Computed values

formula & case & theory & remark & result \\
\hline
gaseous ScI2(OH) & name: hydroxodiiodoscandium & binary-encounter-Bethe (BEB) theory on G0W0 levels//ωB97X-D3(BJ) & not checked against measurements & peak total electron-impact ionisation cross-section 16.9 Å²; electron kinetic energy at the ionisation cross-section peak (E_peak) 58 eV \\
gaseous GeH3Et & name: ethylgermane & binary-encounter-Bethe (BEB) theory on Hartree-Fock orbitals with an ωB97M-V threshold & this method missed its lab check & peak total electron-impact ionisation cross-section 10.1 Å² \\
gaseous MoS3 & name: molybdenum trisulfide & binary-encounter-Bethe (BEB) theory on G0W0 levels//ωB97X-D3(BJ) & not checked against measurements & peak total electron-impact ionisation cross-section 17.6 Å²; electron kinetic energy at the ionisation cross-section peak (E_peak) 60 eV \\
gaseous RuF2(CO)2 & name: dicarbonyldifluororuthenium & binary-encounter-Bethe (BEB) theory on G0W0 levels//ωB97X-D3(BJ) & not checked against measurements; a ground state's spin is unsure & peak total electron-impact ionisation cross-section 13.4 Å²; electron kinetic energy at the ionisation cross-section peak (E_peak) 99 eV \\
gaseous ZnFCl & name: chlorofluorozinc & binary-encounter-Bethe (BEB) theory on G0W0 levels//ωB97X-D3(BJ) & this method missed its lab check & peak total electron-impact ionisation cross-section 7.14 Å² \\
gaseous GeI & name: iodogermylidyne radical & binary-encounter-Bethe (BEB) theory on G0W0 levels//ωB97X-D3(BJ) & this method missed its lab check & peak total electron-impact ionisation cross-section 10.3 Å² \\
gaseous ReO2F2 & name: difluorodioxorhenium & binary-encounter-Bethe (BEB) theory on G0W0 levels//ωB97X-D3(BJ) & not checked against measurements & peak total electron-impact ionisation cross-section 9.45 Å²; electron kinetic energy at the ionisation cross-section peak (E_peak) 105 eV \\
gaseous HfCl3(O2CH) & name: trichloro(formato)hafnium & binary-encounter-Bethe (BEB) theory on G0W0 levels//ωB97X-D3(BJ) & not checked against measurements & peak total electron-impact ionisation cross-section 18.4 Å²; electron kinetic energy at the ionisation cross-section peak (E_peak) 78 eV \\
gaseous AsH2I & name: iodoarsine & binary-encounter-Bethe (BEB) theory on Hartree-Fock orbitals with an ωB97M-V threshold & this method missed its lab check & peak total electron-impact ionisation cross-section 10.2 Å² \\
gaseous Ga(allyl)Me & name: (allyl)(methyl)gallium & binary-encounter-Bethe (BEB) theory on Hartree-Fock orbitals with an ωB97M-V threshold & this method missed its lab check & peak total electron-impact ionisation cross-section 13.9 Å² \\
gaseous SbH & name: antimony monohydride & binary-encounter-Bethe (BEB) theory on Hartree-Fock orbitals with an ωB97M-V threshold & this method missed its lab check & peak total electron-impact ionisation cross-section 5.91 Å² \\
gaseous Rh(chd) & name: (1,3-cyclohexadiene)rhodium & binary-encounter-Bethe (BEB) theory on G0W0 levels//ωB97X-D3(BJ) & not checked against measurements & peak total electron-impact ionisation cross-section 25.4 Å²; electron kinetic energy at the ionisation cross-section peak (E_peak) 69 eV \\
gaseous InMeBr2 & name: dibromo(methyl)indium & binary-encounter-Bethe (BEB) theory on G0W0 levels//ωB97X-D3(BJ) & this method missed its lab check & peak total electron-impact ionisation cross-section 15.8 Å² \\
gaseous Al(OiPr)2 & name: diisopropoxoaluminium & binary-encounter-Bethe (BEB) theory on Hartree-Fock orbitals with an ωB97M-V threshold & this method missed its lab check & peak total electron-impact ionisation cross-section 21.2 Å² \\
gaseous PMe3 & name: trimethylphosphine & binary-encounter-Bethe (BEB) theory on Hartree-Fock orbitals with an ωB97M-V threshold & this method missed its lab check & peak total electron-impact ionisation cross-section 12.6 Å² \\
gaseous Si(O)H2 & name: dihydridooxosilicon & binary-encounter-Bethe (BEB) theory on G0W0 levels//ωB97X-D3(BJ) & this method missed its lab check & peak total electron-impact ionisation cross-section 5.61 Å² \\
gaseous Mo(OMe) & name: methoxomolybdenum & binary-encounter-Bethe (BEB) theory on G0W0 levels//ωB97X-D3(BJ) & not checked against measurements & peak total electron-impact ionisation cross-section 12.0 Å²; electron kinetic energy at the ionisation cross-section peak (E_peak) 70 eV \\
gaseous SiFClBrI & name: bromochlorofluoroiodosilane & binary-encounter-Bethe (BEB) theory on Hartree-Fock orbitals with an ωB97M-V threshold & this method missed its lab check & peak total electron-impact ionisation cross-section 14.4 Å² \\
gaseous Ru(C2H4) & name: (ethylene)ruthenium & binary-encounter-Bethe (BEB) theory on G0W0 levels//ωB97X-D3(BJ) & not checked against measurements & peak total electron-impact ionisation cross-section 15.1 Å²; electron kinetic energy at the ionisation cross-section peak (E_peak) 66 eV \\
gaseous Ti(NHMe)(NMe2)3 & name: tris(dimethylamido)(methylamido)titanium & binary-encounter-Bethe (BEB) theory on G0W0 levels//ωB97X-D3(BJ) & not checked against measurements & peak total electron-impact ionisation cross-section 37.4 Å²; electron kinetic energy at the ionisation cross-section peak (E_peak) 73 eV \\
gaseous MoF3 & name: molybdenum trifluoride & binary-encounter-Bethe (BEB) theory on G0W0 levels//ωB97X-D3(BJ) & not checked against measurements & peak total electron-impact ionisation cross-section 8.33 Å²; electron kinetic energy at the ionisation cross-section peak (E_peak) 104 eV \\
gaseous GaMe2(OiPr) & name: isopropoxodimethylgallium & binary-encounter-Bethe (BEB) theory on Hartree-Fock orbitals with an ωB97M-V threshold & this method missed its lab check & peak total electron-impact ionisation cross-section 18.2 Å² \\
gaseous SiH3(CF3) & name: (trifluoromethyl)silane & binary-encounter-Bethe (BEB) theory on G0W0 levels//ωB97X-D3(BJ) & this method missed its lab check & peak total electron-impact ionisation cross-section 8.91 Å² \\
gaseous Ir(EtCp)(C2H4) & name: (ethylcyclopentadienyl)(ethylene)iridium & binary-encounter-Bethe (BEB) theory on G0W0 levels//ωB97X-D3(BJ) & not checked against measurements & peak total electron-impact ionisation cross-section 32.6 Å²; electron kinetic energy at the ionisation cross-section peak (E_peak) 69 eV \\